Compound  Space group  System  Method  Remark  Result
Hf1 O3 Pd1(11-20) surface  R-3  11.0 Å slab  PET-OMat-S (machine-learned potential)  doubtful: the cells may differ in a second way, such as a distortion that only some of them made, so their differences needn't come from the stated change  specific surface energy 0.14 J m⁻²
ordered BiSbS1.5Te1.5(010) surface  Cm  4.1 Å slab  GGA-PBEsol  -  specific surface energy 0.24 J m⁻²
B1 La1 N1 Ni1(001) surface  P4/nmm  7.4 Å slab  GGA-PBEsol  -  DOS within ~0.2 eV of E_F 0.560 states/eV per atom
CoAl5  P2/m  -  GGA-PBEsol  -  average volume per atom 14.4 A^3/atom
Co7 Ir3  P3m1  -  optB88-vdW  doubtful: it includes the strain energy of another functional's geometry  formation energy from the elements 0.09 eV/atom
TaMo3S8  Imm2  Sb substituting for S (site 1 of 4), 12.5% Sb  vdW-DF2  -  DOS within ~0.4 eV of E_F 0.502 states/eV per atom
FeB-type titanium monosilicide(001) surface  Pnma  7.4 Å slab  GGA-PBE  -  DOS within ~0.2 eV of E_F 1.007 states/eV per atom
α-titanium trichloride  R-3  2D sheet, 1L  LDA  -  electron work function 5.30 eV